Simulation summary

When P-3m1 Er2O2Se(01-11) on Fm-3m RbI(100) is calculated with r2SCAN+rVV10 with HSE06 band edges (remark: 4f levels left out), the valence band offset of the film with respect to the substrate is 0.993 eV and the conduction band offset of the film with respect to the substrate is -0.639 eV.